Computed values

KCa2BiO5 (Immm); HSE06; formation energy: -1.93 eV atom⁻¹
SrTi2HfO6 (P4/mmm), at 2 GPa; PBEsol; average volume per atom: 11.2 A^3/atom
Ba2GaBi2 (Cmc2_1); r²SCAN; unit-cell parameter a: 4.940 angstrom; b-axis lattice constant: 17.94 angstrom; unit-cell edge length c: 9.150 angstrom; ρ: 6.245 g/cm^3; nearest-neighbor distance averaged over all atoms: 3.152 angstrom
Co2AsO6 (P-31m); r²SCAN; formation energy: -1.15 eV atom⁻¹
Hf2FeIr3 (Cmmm), ε_[001] = -0.75%, uniaxial; PBEsol; distance from iridium to the furthest atom in its first coordination sphere: 2.955 angstrom; average transverse strain: 0.327 %
MgPb3S2SeTe (I4mm), ε_[110] = +1.6%, uniaxial; r2SCAN0; calculated bandgap energy: 1.97 eV
MgV3N (Pm-3m), fixed MgTi3N cell; HSE06; calculated bandgap energy: 0.00 eV
Sc4BiSe3 (Pmmm); PET-OMat-S (machine-learned potential); average volume per atom: 22.4 A^3/atom
Fe5Ir (P4/mmm); MACE-MPA-0 (machine-learned potential); average volume per atom: 12.4 A^3/atom
RuPt3Ni4Ge4 (P3m1); PBEsol; density of states N(E) averaged over approximately E_F ± 0.4 eV: 0.614 states/eV per atom
AgCu2I4 (P-42m), +2% (110) biaxial strain, out-of-plane dimension fixed; vdW-DF3-opt2; density of states N(E) averaged over approximately E_F ± 0.2 eV: 0.819 states/eV per atom
Sn4Si7C (P3m1); PET-MAD-S 1.6 (machine-learned potential); bulk modulus B: 69 GPa
Cu2Ga4S6IBr (P1); HSE06; calculated bandgap energy: 2.22 eV
PtSe5SF2 (P1); rev-vdW-DF2; average volume per atom: 21.8 A^3/atom
Cs2SeS2 (Cmc21); r²SCAN; calculated direct band gap: 1.465 eV
SrCaSe4 (Imma); HSE06 (remark: doubtful: it includes the strain energy of another functional's geometry); E − E(C2/m ordering): -1.756 meV per atom
In2AlPAs2 (P3m1); HSE06; formation energy: -0.42 eV atom⁻¹
KIrS2 (R-3m); DD-r2SCANH; calculated direct band gap: 2.418 eV
Mg4Au3In (P4/mmm); LDA (VWN); density of states N(E) averaged over approximately E_F ± 0.2 eV: 0.307 states/eV per atom
BaSrZrS4 (P21/m); MS1 (remark: doubtful: it includes the strain energy of another functional's geometry); formation energy: -2.00 eV atom⁻¹
NaSrCoH6 (F-43m); MACE-MPA-0 (machine-learned potential); G_VRH: 22.86 GPa; polycrystalline Young's modulus (Hill): 58.33 GPa; elastic modulus C11: 70.33 GPa; elastic modulus C12: 29.87 GPa; elastic modulus C44: 24.81 GPa; Poisson's ratio (Voigt–Reuss–Hill average): 0.276
B8N2AsP3Sb2 (C2); SCAN; calculated direct band gap: 1.567 eV
Ca2NbN3 (C2/c), biaxially strained by -3% in the (010) plane; SevenNet-l3i5+D3(BJ) (machine-learned potential); energy relative to the unstrained structure: 13.26 meV per atom; avg. in-plane stress (+ = tension): -4.581 GPa
Ti2VSSe5 (P3m1), fixed Hf2VSSe5 cell; rev-vdW-DF2; magnetization M: 0.12 μ_B/atom